Simulation summary

electron-impact cracking of AlF<sub>2</sub>Cl gas to AlF<sub>2</sub>⁺ + Cl + 2e⁻ by PBE0-D3(BJ)//ωB97X-D3(BJ) (remark: not checked against measurements) => thermochemical threshold energy at 0 K 13.64 eV
InGaZnO<sub>4</sub> in the amorphous state, O atom (bonded to 2 Ga and 1 Zn; 3.94 Å from the defect) at an O vacancy holding one H (charge +1; as H on metal; the missing O was bonded to 2 In and 1 Ga; nearest metals Ga at 1.8 Å, In at 2.2 Å, In at 3.0 Å, Ga at 3.7 Å and Ga at 3.7 Å) by LAK on r2SCAN geometries (remark: such values missed their lab check; a learned potential made the glass) => quadrupole coupling C_Q of ¹⁷O 5.12 MHz